Simulation summary

Formula & Method & Remark & Defect segregation energy, E_seg, from the Al3Sc bulk to the boundary (negative for attraction) [eV] \\
\hline
diffusion of the pair of substitutional S and a vacancy on Sc sites along the Σ5 (310)[001] symmetric tilt grain boundary in L12 Al3Sc & r2SCAN meta-GGA & not checked against measurements & -1.81 \\